{"formula": "amorphous SiO2/HfO2 stack with an oxide layer whose cations are 75% aluminum and 25% tantalum", "xc": "r2SCAN", "remark": "a learned potential made the glass", "threshold voltage shift ΔV_th [V]": 0.077, "additional thickness [Å]": 2.30, "ΔE per cation vs. crystalline oxide [eV]": 0.328}